[MACE-MPA-0+D3(BJ) (machine-learned potential)] TiO2 (P3121): formation energy per atom = -3.1 eV atom⁻¹ [experiment: TiO2 (rutile, P42/mnm): formation enthalpy -912.7 kJ/mol (298 K)]
[GGA-PBE] HfWO₄ (hafnium tungsten oxide) (P4/mmm): formation energy per atom = -2.3 eV atom⁻¹